DFT results

With r²SCAN + spin-orbit coupling, we obtain for rhombohedral RbNa2Ag3As2 in R-3m, No. 166 a r2SCAN gap with the coupling of 0.71 eV.
Calculations on rhombohedral Mg3Ir2In2 in R-3m, No. 166 with r2SCAN yield an elastic constant (C11) of 183 GPa, an elastic constant (C12) of 127 GPa, an elastic constant (C13) of 50.7 GPa, an elastic constant (C33) of 134 GPa, an elastic constant (C44) of 19.8 GPa and an elastic constant (C14) of -6.8 GPa.
With r2SCAN, we obtain for CaPd12Sn3 in P4/mmm an electrons per atom (filled shells, Pd 4d) of 9.4, a band centre from the Fermi level (filled shells, Pd 4d) of -2.53 eV, an electrons per atom (filled shells, Sn 5s) of 1.4, a band centre from the Fermi level (filled shells, Sn 5s) of -7.40 eV, an electrons per atom (filled shells, Sn 5p) of 2.3 and a band centre from the Fermi level (filled shells, Sn 5p) of -4.22 eV.
Calculations on Sr3Pd3Sn in Cmcm with r2SCAN yield a states at the Fermi level per eV per atom of its element (Sr 4d) of 0.46, a states at the Fermi level per eV per atom of its element (Pd 4d) of 0.23, a states at the Fermi level per eV per atom of its element (Sn 5s) of 0.062 and a states at the Fermi level per eV per atom of its element (Sn 5p) of 0.61.
With r²SCAN + spin-orbit coupling, we obtain for orthorhombic C2H7N7O3 in Fdd2, No. 43 a valence spin splitting of 1 meV and a conduction spin splitting of 0.00 meV.
With r²SCAN+U shifted to the HSE06 gap, we obtain for Bi2ZnMnO6 in R3 a refractive index at long wavelengths of 2.56, an electronic permittivity of 6.55, a refractive index at 589 nm of 2.73, a birefringence at long wavelengths of 0.064, a birefringence at 589 nm of 0.088 and an onset of direct absorption at 1 per μm of 2.76 eV.
With r2SCAN, we obtain for monoclinic MgHf2Au6 in C2/m, No. 12 a mean Bader charge (Mg) of 1.64 e, a mean Bader charge (Hf) of 1.90 e and a mean Bader charge (Au) of -0.91 e.
Calculations on monoclinic K3La2NdTe6 in C2/m, No. 12 with r²SCAN+rVV10 yield a distance to the next valence band of 0.00 eV.
With r2SCAN, we obtain for orthorhombic La3Pd2Ga9 in Immm, No. 71 a density of 7.56 g/cm³.
Calculations on orthorhombic Sr2Zn5Si in Cmcm, No. 63 with r2SCAN yield a magnetisation of 0.025 T and a spin polarisation at Fermi level of -1 %.
With r²SCAN+U, we obtain for trigonal Cu2TaF8 in P-3m1, No. 164 a nearest neighbours (Ta–F) of 1.90 Å and a nearest neighbours (Cu–F) of 1.99 Å.
Calculations on tetragonal Cu2MgTiS4 in I-42m, No. 121 with HSE06 yield a theoretical least direct gap of 1.95 eV and a theoretical band gap with spin-orbit coupling of 1.92 eV.
Calculations on monoclinic BaTa(BF4)F6 in P2/c, No. 13 with HSE06 yield a theoretical band gap of 8.25 eV.
Calculations on rhombohedral Sc2HfN2 in R-3m, No. 166 with r2SCAN yield a plasma frequency of 2.29 eV, a rms Fermi velocity of 2.65 ×10⁵ m/s, a resistivity times mean free path of 28.4 ×10⁻¹⁶ Ω m², a lowest plasma frequency of 1.58 eV, a highest plasma frequency of 2.57 eV and a resistivity times mean free path along best axis of 24.8 ×10⁻¹⁶ Ω m².
With r2SCAN, we obtain for orthorhombic Sc2HfZn2 in Cmcm, No. 63 a states at the Fermi level per eV per atom of its element (Sc 3d) of 1.19, a states at the Fermi level per eV per atom of its element (Hf 5d) of 1.25 and a states at the Fermi level per eV per atom of its element (Zn 3d) of 0.026.
Calculations on glaserite-type K3Na(SeO4)2 in P-3m1 with r2SCAN yield a mean Bader charge (K) of 0.88 e, a mean Bader charge (Na) of 0.90 e, a mean Bader charge (Se) of 2.95 e and a mean Bader charge (O) of -1.18 e.
Calculations on monoclinic La6CoIn2 in C2/m, No. 12 with r2SCAN yield an interband ε2 (3 eV) of 13 and an interband ε2 (5 eV) of 7.5.
With r2SCAN, we obtain for monoclinic CaAuSi in C2/m, No. 12 a unscreened plasma energy of free electrons of 4.31 eV, a least unscreened plasma energy over polarisations of 3.13 eV, a lowest plasmon of 13.66 eV, a sunlight absorbed by an opaque piece of 47 %, a daylight through a 10 nm film of 29 % and a width of hyperbolic range of 0.00 eV.
Calculations on monoclinic Tl3Cr2USe6 in C2/m, No. 12 with HSE06 yield a theoretical gap of one spin of 1.23 eV.
With r2SCAN, we obtain for orthorhombic Au5In3 in Cmcm, No. 63 an electrons per atom (filled shells, Au 5d) of 9.7, a band centre from the Fermi level (filled shells, Au 5d) of -4.60 eV, an electrons per atom (filled shells, In 5s) of 1.4, a band centre from the Fermi level (filled shells, In 5s) of -5.35 eV, an electrons per atom (filled shells, In 5p) of 2.1 and a band centre from the Fermi level (filled shells, In 5p) of -3.89 eV.
With r²SCAN+U, we obtain for tetragonal CaMg6MnO8 in P4/mmm, No. 123 a net magnetic moment of 0.00 μB/atom.
With r²SCAN + spin-orbit coupling, we obtain for monoclinic LaZnF5 in C2/c, No. 15 a valence spin splitting of 0.00 meV, a valence spin splitting coefficient α of 0.00 eV Å, a conduction spin splitting of 0.00 meV and a conduction spin splitting coefficient α of 0.00 eV Å.
With r2SCAN, we obtain for LaPt2Ge in Pnma a states at the Fermi level per eV per atom of its element (La 5d) of 0.31, a states at the Fermi level per eV per atom of its element (La 4f) of 0.037, a states at the Fermi level per eV per atom of its element (Pt 5d) of 0.13, a states at the Fermi level per eV per atom of its element (Ge 4s) of 0.021 and a states at the Fermi level per eV per atom of its element (Ge 4p) of 0.25.
Calculations on C48H20Cl4 in P-1 with r²SCAN+rVV10 yield an electron density of states mass of 8.3 m_e, an effective density of conduction states at 300 K of 6e+20 per cm³, a distance to the next conduction band of 0.00 eV, a hole mass of 13 m_e, a hole density of states mass of 7.0 m_e and an effective density of valence states at 300 K of 4.6e+20 per cm³.
Calculations on monoclinic CsMoO(P2O7) in P21/c, No. 14 with r²SCAN+U yield a largest spin moment within a sphere of 0.43 μB and a best other order less best altermagnet of -1.7 meV per magnetic atom.
With r2SCAN, we obtain for the 119Sn Mössbauer effect in orthorhombic Y3Pt3In2Sn in Amm2, No. 38 an isomer shift against CaSnO3 or SnO2 (Sn) of 1.68 mm/s, a quadrupole splitting (Sn) of 0.65 mm/s, a field gradient Vzz (Sn) of -7.77 ×10²¹ V/m² and a field gradient's asymmetry (Sn) of 0.29.
Calculations on orthorhombic Ag2FeSnSe4 in Pmn21, No. 31 with HSE06 yield a theoretical band gap of 0.95 eV.
Calculations on Cs2AgF4 in Cmce with r2SCAN yield a mean spins with what they induce (Ag) of 1 μB.
Calculations on Ca4PCl5 in C2/m with r²SCAN+rVV10 yield an energy above hull of 19 meV/atom, a cohesive energy of 4.38 eV/atom and a density of 2.29 g/cm³.
With r2SCAN, we obtain for orthorhombic Sc2TiPd3 in Cmmm, No. 65 a reflectance (450 nm) of 34 %, a reflectance (550 nm) of 36 %, a reflectance (633 nm) of 54 % and a reflectance (650 nm) of 57 %.
With r2SCAN, we obtain for PdAuF4 in C2/c a formation energy of -1.15 eV/atom.
Calculations on triclinic Mg2FeTeO6 in P1, No. 1 with r²SCAN+U shifted to the HSE06 gap yield a theoretical onset above band gap of 0.94 eV, an onset of direct absorption at 10 per μm of 4.45 eV, a direct absorption at 589 nm of 0.13 per μm and an efficiency of an ideal solar cell 0.5 μm thick by direct absorption of 7.6 %.